Computed values

## BiZn2VO6 (space group P-1)
r2SCANh results
ΔHf: -1.93 eV atom⁻¹

## CdNpO4 (space group C2/m)
DFT (r2SCAN) results
ΔHf: -2.40 eV atom⁻¹

## RaY2NiO5 (space group Immm)
DFT (r2SCAN) results
ΔHf: -3.01 eV atom⁻¹

## BiNiIO6 (space group P-31c)
DFT (r2SCAN) results
ΔHf: -0.85 eV atom⁻¹

## Cu5Ge (space group R32)
optB86b-vdW results
ΔHf: -0.01 eV atom⁻¹

## Ba4LaO5 (space group I4)
DFT (r2SCAN) results
ΔHf: -2.83 eV atom⁻¹

## Hf3Ni3Sb4 (space group I-43d)
hybrid DFT (HSE06) results
ΔHf: -0.70 eV atom⁻¹

## ZrTa3N4 (space group Pm-3m)
DFT-PBEsol results
ΔHf: -1.26 eV atom⁻¹